{"formula": "amorphous InGaZnO4 of low density (4.75 g/cm³)", "case": "In atom (neighbours O at 2.03, 2.04, 2.11 and 2.12 Å; nearest metal Ga at 3.39 Å; 3.14 Å from the defect) at interstitial H (charge 0; as H on metal; nearest metals Zn at 1.8 Å, Zn at 1.8 Å, In at 2.7 Å, Ga at 2.9 Å and In at 3.1 Å)", "xc": "HSE06 on r²SCAN geometries", "remark": "a learned potential made the glass; the structure isn't a minimum in HSE06; this method's Ga and In couplings were 30 to 70% too small in two measured radicals; the isotropic part lacks core polarization; this form is never the stable one in HSE06", "isotropic ¹¹⁵In hyperfine coupling [MHz]": -50.2, "principal ¹¹⁵In hyperfine value (smallest in size) [MHz]": -49.8, "principal ¹¹⁵In hyperfine value (middle in size) [MHz]": -50.1, "principal ¹¹⁵In hyperfine value (largest in size) [MHz]": -50.7}
{"formula": "unsupported 6-cation-layer HfO2 (110) slab cleaved from the tetragonal P42/nmc phase", "case": "Miller indices referred to a 3.6 × 3.6 × 5.2 Å cell, 1×2 surface cell, clean surfaces, symmetry-constrained", "xc": "r²SCAN+rVV10", "remark": "not checked against measurements", "energy of the crystal that it was cut from relative to the bulk monoclinic (P21/c) phase [meV per cation]": 127.8}
{"formula": "non-crystalline In-Zn oxide of metal composition In:Zn = 1:1", "case": "Zn atom (neighbours O at 1.86, 1.93 and 2.12 Å; nearest metal In at 2.89 Å; 1.92 Å from the defect) at an O vacancy (charge +1; the missing O was bonded to 2 In and 2 Zn; nearest metals Zn at 1.9 Å, In at 2.0 Å, In at 2.1 Å, Zn at 2.3 Å and Zn at 3.1 Å)", "xc": "r2SCAN meta-GGA", "remark": "a learned potential made the glass; it may ionize in a larger cell; this form is never the stable one in HSE06", "net s spin on the atom (in its PAW sphere) [electrons]": 0.025, "net p spin on the atom (in its PAW sphere) [electrons]": 0.032, "net d spin on the atom (in its PAW sphere) [electrons]": 0.012}
{"formula": "methyl-functionalized amorphous SiO2 (model of SiOCH) with 2.8 Si-CH3/nm² and 1.4 OH/nm²", "case": "reaction OH* + PhSH → SPh* + H2O (PhSH = benzenethiol), cell footprint 1.45 nm², gas pressure set to 10 Pa", "xc": "transition-state theory on rev-vdW-DF2//r²SCAN+rVV10", "remark": "not checked against measurements; one patch of a glass that a learned potential made; the slab may have a lower form", "Arrhenius activation energy of desorption of the gaseous product (250 °C) [eV]": 0.21, "log10 of the rate constant of desorption of the gaseous product in s⁻¹ (250 °C)": 12.3}